First-principles data

r2SCAN+D3(BJ) predicts that trigonal ordered NbS1.25Se0.75 in P3m1 has a density of states N(E) averaged over approximately EF ± 0.4 eV of 0.699 states/eV per atom, a Hill-averaged shear modulus GH of 23.31 GPa, a polycrystalline Young's modulus (Hill) of 60.64 GPa, a C11 of 170.8 GPa, a C12 of 63.34 GPa and a C13 of 10.13 GPa.
DFT-r2SCAN gives orthorhombic Mg3InSc4Ni2 in Amm2 a density of states N(E) averaged over approximately EF ± 0.4 eV of 0.535 states/eV per atom and a highest phonon frequency at q = 0 for the cell used in the calculation of 276.6 cm^-1.
DFT (LDA) gives Au a density of states N(E) averaged over approximately EF ± 0.4 eV of 0.319 states/eV per atom.
DFT-HSE06 gives tetragonal YZrSb in P4/nmm a density of states N(E) averaged over approximately EF ± 0.4 eV of 0.657 states/eV per atom.
MN15-L gives monoclinic Ti2TaMoNb2C6 in C2 a density of states N(E) averaged over approximately EF ± 0.4 eV of 0.308 states/eV per atom.
DFT-PBEsol predicts that rhombohedral CrPdFe3Ni in R3m (remark: doubtful) has a density of states N(E) averaged over approximately EF ± 0.4 eV of 0.980 states/eV per atom, a near-EF spin polarization of -29.61 %, a Hill-averaged shear modulus GH of 96.79 GPa, a polycrystalline Young's modulus (Hill) of 243.2 GPa, a maximum spin magnetic moment on a single atom of 2.615 μB and a ν_VRH of 0.256.
DFT-PBEsol gives tetragonal Ca2La4Sn2CN in I4/mmm a density of states N(E) averaged over approximately EF ± 0.4 eV of 0.350 states/eV per atom, a Hill-averaged shear modulus GH of 47.07 GPa, a polycrystalline Young's modulus (Hill) of 114.7 GPa, a highest phonon frequency at q = 0 for the cell used in the calculation of 400.4 cm^-1, a ν_VRH of 0.218 and a speed of sound (longitudinal, polycrystalline) of 4.732 km/s.
DFT-PBEsol predicts that orthorhombic ordered Ba1.5Sr1.5Zn in Immm has a density of states N(E) averaged over approximately EF ± 0.4 eV of 1.090 states/eV per atom, a Hill-averaged shear modulus GH of 10.84 GPa, a polycrystalline Young's modulus (Hill) of 26.20 GPa, a highest phonon frequency at q = 0 for the cell used in the calculation of 110.6 cm^-1, a ΔE_mix vs. P4/mmm Sr3Zn and P4/mmm Ba3Zn of -0.557 meV/atom and a ν_VRH of 0.208.
SCAN gives tetragonal Rh3As2 in P-4m2 a density of states N(E) averaged over approximately EF ± 0.4 eV of 0.545 states/eV per atom.
HISS predicts that rhombohedral PdAu in R-3m has a density of states N(E) averaged over approximately EF ± 0.4 eV of 0.423 states/eV per atom.
rev-vdW-DF2 gives orthorhombic ZrNb2 in Fmmm a density of states N(E) averaged over approximately EF ± 0.4 eV of 1.364 states/eV per atom.
DFT (LDA) predicts that monoclinic Ca2Au2Ga in C2/m has a density of states N(E) averaged over approximately EF ± 0.4 eV of 0.499 states/eV per atom.
HSEsol gives monoclinic ZrAu2CuZn2 in C2/m a density of states N(E) averaged over approximately EF ± 0.4 eV of 0.435 states/eV per atom.
revTPSS predicts that trigonal Pd9InSn2 in P-3m1 has a density of states N(E) averaged over approximately EF ± 0.4 eV of 0.628 states/eV per atom.
TASK gives HfZr2Pt3Zn3 in Amm2 a density of states N(E) averaged over approximately EF ± 0.4 eV of 0.541 states/eV per atom.
HSE06+D3(BJ) gives trigonal Pt5S3Se5Te2 in P3m1 (-1% isotropic strain within the (0001) plane) (remark: doubtful: it relaxed to a cell whose proportions differ from the given one's by over 8%) a density of states N(E) averaged over approximately EF ± 0.4 eV of 0.167 states/eV per atom, a total energy per atom referenced to zero strain of 1.948 meV/atom and an average in-plane stress (tensile positive) of -1.757 GPa.